Simulation summary

| crystal | space group | case | theory | calculated energy band gap [eV] |
|---|---|---|---|---|
| B4P3N | Imm2 | - | evGW@r2SCAN | 1.11 |
| Cs2Pb2BrCl5 | Cm | - | GW (G₀W₀@HSE06) | 5.23 |
| Cu₄ZrS₄ | I4̄2m, no. 121 | under biaxial strain of +1.6% in the (110) plane | HISS | 3.23 |
| GaAl₃N₃As | Pm, no. 6 | uniaxial strain ε = +0.8% along [100] | DFT (PBEsol) | 0.00 |